{"compound": "tetragonal ZrNbMo2", "space_group": "P4/mmm, tetragonal", "method": "r2SCAN", "wavelength at the reflectance minimum [nm]": 510, "reflectance at the dip minimum [%]": 51}
{"compound": "Y4Ni2SnGe4", "space_group": "C2/m", "method": "r2SCAN", "wavelength at the reflectance minimum [nm]": 470, "reflectance at the dip minimum [%]": 44}
{"compound": "tetragonal HfTa2Ir9", "space_group": "P4/mmm, tetragonal", "method": "r2SCAN", "wavelength at the reflectance minimum [nm]": 720, "reflectance at the dip minimum [%]": 48}
{"compound": "rhombohedral LaRh2IrAl4", "space_group": "R-3m, rhombohedral", "method": "r2SCAN", "wavelength at the reflectance minimum [nm]": 610, "reflectance at the dip minimum [%]": 43}
{"compound": "tetragonal CaYMg2", "space_group": "P4/mmm, tetragonal", "method": "r2SCAN", "wavelength at the reflectance minimum [nm]": 600, "reflectance at the dip minimum [%]": 49}
{"compound": "cubic PdAuZnIn", "space_group": "F-43m, cubic", "method": "r2SCAN", "wavelength at the reflectance minimum [nm]": 590, "reflectance at the dip minimum [%]": 41}
{"compound": "orthorhombic Ba2AgGa3", "space_group": "Fmmm, orthorhombic", "method": "r2SCAN", "wavelength at the reflectance minimum [nm]": 500, "reflectance at the dip minimum [%]": 31}
{"compound": "monoclinic Y5SbSe5", "space_group": "C2/m, monoclinic", "method": "r2SCAN+rVV10", "wavelength at the reflectance minimum [nm]": 730, "reflectance at the dip minimum [%]": 6}